Calculated properties

Hf4N2SZn (P-6m2) by r²SCAN+D3(BJ)-ATM → density of states within about 0.4 eV of the Fermi level 0.284 states/eV per atom
Hf2IrSi2 (P4/mbm), (100) facet, 6.2 Å film by DFT (r2SCAN) → surface energy 2.22 J/m²
AlAsSe3 (C2/m), neutral V_Se center (next to 2 As), 30-atom cell, from the pure elements by HSE06+D3(BJ) (remark: doubtful: it includes the strain energy of another functional's geometry) → formation energy 1.97 eV
Co3In2O8 (C2/m) by DFT (r2SCAN) → shortest distance between two atoms 1.849 Å
Cr2NRh (R3m), (11-20) facet, 6.7 Å film by r²SCAN+rVV10 → surface energy 2.23 J/m²
La5Ir2Zn5 (C2/m), (100) surface, 17.2 Å film by DFT (PBEsol) → surface energy 1.03 J/m²
CoMg3Zn5 (P-62m) by PET-OMat-S (machine-learned potential) → bulk modulus 63 GPa
Sc5S2 (C2/c), (110) surface, 11.0 Å film by DFT (PBEsol) → theoretical band gap 0.00 eV
ordered PtSe1.6Te0.4 (P3m1), neutral Pt_Te center (site 1 of 2), 45-atom cell, from the pure elements by HSE06+D3(BJ) (remark: doubtful: it includes the strain energy of another functional's geometry) → formation energy 1.34 eV
Zr4Si5Ge3 (Cm) by DFT (PBEsol) → longitudinal speed of sound in a polycrystal 6.546 km/s, transverse speed of sound in a polycrystal 3.976 km/s, elastic Debye temperature 510.3 K
ScHfZrAl3 (Imm2) by r²SCAN+SOC (remark: doubtful: it includes the strain energy of another functional's geometry) → energy of mixing from ScZr2Al3 and ScHf2Al3 in the Imma structure -0.005 meV/atom
Bi2CaIn2 (P6_3/mmc) by PET-OMAD-S (machine-learned potential) → volume 33.6 Å³ per atom
Al3Ru4Ti (I4/mmm), Pt_Ru center, 1 in 16 by DFT (r2SCAN) → density of states within about 0.4 eV of the Fermi level 0.592 states/eV per atom
Y2In3 (Fdd2), Cd substituting for In (11-fold site), 1 in 18 by DFT (PBEsol) → density of states within about 0.4 eV of the Fermi level 0.713 states/eV per atom
AlCo2W (P4/mmm), (110) facet, 5.7 Å film by hybrid DFT (HSE06) → work function 4.70 eV
CsAlCl4 (caesium tetrachloroaluminate) (Pnma), neutral V_Al center, 24-atom cell by DD-RSH-CAM → net spin moment of the cell 1 μB, largest spin moment on one atom 0.404 μB
Al5Fe2Ti (I4/mmm), (100) facet, 5.9 Å film by hybrid DFT (HSE06) → magnetic moment 0.74 μB per atom
ordered Ga0.4Al0.6 (R-3m), (10-11) facet, 10.0 Å film by r²SCAN+SOC → density of states within about 0.2 eV of the Fermi level 0.387 states/eV per atom
Mg5Pt3 (I4/mcm), (101) facet, 4.7 Å film by DFT (r2SCAN) → mean distance to the nearest neighbour 2.604 Å, distance between the film's outermost nuclei 3.662 Å, shortest distance between two atoms 2.513 Å
CaAg2Ga (Pnma), (100) surface, 11.6 Å film by r²SCAN+rVV10 (remark: doubtful) → density of states within about 0.2 eV of the Fermi level 0.369 states/eV per atom
FeHf4Pt (P4/mcc) by BLYP (remark: doubtful: it includes the strain energy of another functional's geometry) → formation energy -0.50 eV per atom
C4Ta3Ti5 (Cm), neutral V_C center (next to 1 Ta and 5 Ti), 24-atom cell by DFT (PBEsol) → density of states within about 0.4 eV of the Fermi level 0.741 states/eV per atom
ZrRhSb (F-43m) by DFT (r2SCAN) → theoretical widest gap near the Fermi level 1.308 eV, theoretical gap between filled and empty levels 1.308 eV
ordered Cd0.5Zn0.5S (Pna2_1), (010) facet, 11.9 Å film by HISS (remark: doubtful: it includes the strain energy of another functional's geometry) → surface energy 0.44 J/m²